## amorphous SiO2 with 4.1 OH/nm², band of the bend of OH bonded to Hf and Si (one mode per cell) at the reacting site before the step O-H* + O-Hf(OH)3* → (O)2Hf(OH)2* + H2O (earlier: HfCl4 binds at O-H and loses Cl as HCl, then H2O replaces the grafted group's Cl with OH, releasing HCl (three times)), cell covering 1.5 square nanometres
GGA-PBEsol results
remark: not checked against measurements; one small patch, and a learned potential made the glass; rough, from few k-points
IR intensity per cell summed over both in-plane directions: 74 km/mol

## m-HfO2(001), aminated, with bridging NH2 and bridging OH densities of 3.8 and 3.8 per nm² respectively, band of the rock of CH3 bonded to Si (the 3rd highest in wavenumber of 3 such; one mode per cell) at the reacting site after the step N-H* + SiMe3(NMe2) → N-SiMe3* + HNMe2, cell covering 1.1 square nanometres
r2SCAN+rVV10 results
remark: not checked against measurements; the product may have lower forms
per-cell infrared absorption intensity for light polarized normal to the surface: 0.0 km/mol